WC run on Sr5CaO6 in C2/m finished: calculated widest gap near the Fermi level = 3.244 eV, calculated gap between filled and empty levels = 3.244 eV
r2SCAN+rVV10 run on ZnBi2O4 in C2/m, (010) surface, 5.1 Å film finished: ionization energy = 5.15 eV
r²SCAN run on Pd4In3Al in R3, Zn substituting for In, 1 in 12 finished: lattice constant a = 7.324 Å, lattice constant c = 8.687 Å, mean distance from the doped site to its 13 nearest neighbours = 2.902 Å, change in volume per atom = -1.260 %
GGA-PBEsol run on Fe3Al2Si in P-3m1, Cu_Fe defect (8-fold site), 1 in 27 finished: lattice constant a = 3.955 Å, lattice constant c = 4.868 Å, mean distance from the doped site to its 8 nearest neighbours = 2.483 Å, change in volume per atom = 0.362 %
vdW-DF2 run on anti-K2NiF4-type K4OBr2, (100) facet, 10.2 Å film finished: ionization energy = 3.19 eV
GGA-PBEsol run on Mg2Zn2SnHg3Te8 in C2 finished: density = 5.919 g/cm³, mean distance to the nearest neighbour = 2.718 Å, lattice constant a = 9.131 Å, lattice constant b = 12.90 Å, lattice constant c = 9.150 Å, β of the conventional cell = 90.04 °
r²SCAN run on Ti6Bi2P in P-62m finished: density of states within about 0.2 eV of the Fermi level = 0.870 states/eV per atom
r²SCAN run on Sr2ScNbO6 in C2/m, N_O defect (5-fold site), 1 in 24 finished: lattice constant a = 9.887 Å, lattice constant b = 5.690 Å, lattice constant c = 5.738 Å, mean distance from the doped site to its 2 nearest neighbours = 2.101 Å, change in volume per atom = 0.576 %
HSE run on Ge2PtSe2Te2, Ga_Ge defect in a sheet, 1 in 10 (remark: doubtful) finished: net spin moment of the cell = 1 μB
r²SCAN run on ScSbTe3 in Pnma, Y substituting for Sc, 12.5% Y finished: lattice constant a = 10.70 Å, lattice constant b = 4.234 Å, lattice constant c = 15.03 Å, mean distance from the doped site to its 6 nearest neighbours = 3.060 Å, change in volume per atom = 1.134 %
r²SCAN run on Tl3InCu2Cl4Br4 in Amm2 (remark: doubtful: it includes the strain energy of another functional's geometry) finished: formation energy = -0.88 eV per atom
r²SCAN run on Eu2Ca4Sn5Pb3 in C2 finished: formation energy = -0.59 eV per atom
r²SCAN run on ScAg8 in I4/mmm, (110) facet, 12.2 Å film finished: surface energy = 0.93 J/m²
r2SCAN+SOC run on Hf2Nb2C3 in C2/m, (001) surface, 10.7 Å film (remark: doubtful: it includes the strain energy of another functional's geometry) finished: surface energy = 2.40 J/m²
DFT-LDA run on Ga7Te10 in R32 finished: calculated widest gap near the Fermi level = 0.722 eV, calculated gap between filled and empty levels = 0.722 eV
GGA-PBEsol run on Nb2VCr21 in C2/m finished: bulk modulus = 263 GPa
HSE run on SrAsH in R3m finished: calculated widest gap near the Fermi level = 1.331 eV, calculated gap between filled and empty levels = 1.331 eV
HSE06+D3(BJ) run on TaSe2 in P-6m2, sheet, 1 layer (remark: doubtful: it includes the strain energy of another functional's geometry) finished: formation energy = -0.74 eV per atom
EV93 run on trirutile MgTa2O6, Mn_Mg defect, 1 in 4 (remark: doubtful: differences from other cells or methods may come from unequal k-meshes, smearings or other settings) finished: largest spin moment on one atom = 4.452 μB
MACE-MPA-0 (machine-learned potential) run on BaMg11Zn in P-1, neutral Zn_Mg defect (next to 2 Ba, 9 Mg and 1 Zn), 26-atom cell, from the pure elements finished: formation energy = -0.07 eV
EAM (force field) run on Zr2Ni2Au in P4/mbm (remark: doubtful: it relaxed to a cell whose proportions differ from the given one's by over 8%) finished: bulk modulus = 144 GPa
rMS-RPBEl run on NbPd8, (100) film, about 8 Å thick ({110} on the underlying cubic axes), with Pt for the outermost Pd finished: work function = 5.24 eV
GGA-PBEsol run on Rb2OsO4 in I-42m, (101) facet, 15.2 Å film finished: electron affinity = 2.86 eV
r²SCAN run on Zr2Sn2FeNi in P42_12 finished: density of states within about 0.4 eV of the Fermi level = 0.700 states/eV per atom